Crystal & Functional & Result \\
\hline
zinc zeolitic imidazolate framework with chlorine in the 2-position and hydrogen in the 4,5-positions & PBE-D3 & stiffness under even strain 8.96 GPa; refractive index 1.352; static permittivity 2.08 \\
beryllium zeolitic imidazolate framework with bromine in the 2-position and hydrogen in the 4,5-positions & PBE-D4 & stiffness under even strain 16.0 GPa; static permittivity 2.34; largest sphere that fits 8.77 Å \\
LAU-framework SiGeO4 with 0 –NH– linkages & PBE-D3 & stiffness under even strain 23.7 GPa; refractive index 1.481; static permittivity 4.00 \\
coordination polymer InY[Ir(CN)6]2 & PBE-D4 & stiffness under even strain 32.4 GPa; binding of H2O 36.4 kJ/mol; largest sphere that fits 4.15 Å \\
coordination polymer GaIn[Co(CN)6]2 & PBE-D3 & stiffness under even strain 37.6 GPa; binding of H2O 31.2 kJ/mol; largest sphere that fits 3.68 Å \\
Be ZIF with CN at position 2 and H at 4 and 5 & PBE-D4 & stiffness under even strain 12.4 GPa; static permittivity 2.55; largest sphere that fits 8.03 Å \\
coordination polymer GaIn[Ir(CN)6]2 & PBE-D3 & stiffness under even strain 38.1 GPa; binding of H2O 31.8 kJ/mol; largest sphere that fits 3.86 Å \\
CHA-type SiO2 with 2 CH2 bridges & PBE-D4 & stiffness under even strain 40.6 GPa; static permittivity 2.95; binding of H2O 36.0 kJ/mol \\
InLa[Ir(CN)6]2 crystal subjected to a strain of +0.5% & PBE-D4 & stiffness under even strain 19.7 GPa; binding of H2O 65.3 kJ/mol; density 2.51 g/cm³ \\
coordination polymer AlY[Ir(CN)6]2 & the DFT code (rVV10) & stiffness under even strain 25.2 GPa; binding of H2O 59.8 kJ/mol; density 2.42 g/cm³ \\
GaY[Ir(CN)6]2 & the DFT code (rVV10) & stiffness under even strain 23.8 GPa; binding of H2O 57.7 kJ/mol; density 2.44 g/cm³ \\
ATO-structured SiGeO4 (number of CF2 bridges = 10) & PBE-D4 & stiffness under even strain 40.2 GPa; static permittivity 4.41; density 2.70 g/cm³ \\
beryllium zeolitic imidazolate framework with chlorine in the 2-position and nitrogen in the 4,5-positions & r2SCAN-D4 & stiffness under even strain 16.9 GPa; largest sphere that fits 8.87 Å \\